- α-Al2O3 (R-3c), Si on Al's site next to interstitial H, charge -1, spin 1/2, about C3 symmetry: DD-PBE0 on HSE06 geometries net spin magnetization summed over all Al sites 0.02 electrons, net spin magnetization summed over all H sites 0.01 electrons, net spin magnetization summed over all O sites 0.42 electrons, net spin magnetization summed over all Si sites 0.56 electrons
- wurtzite aluminum nitride (P63mc), C-H pair (C_N–H_i), net charge +1, electron spin 1/2, roughly Cs local symmetry: HSE06 net spin magnetization summed over all Al sites 0.09 electrons, net spin magnetization summed over all C sites 0.56 electrons, net spin magnetization summed over all H sites 0.06 electrons, net spin magnetization summed over all N sites 0.30 electrons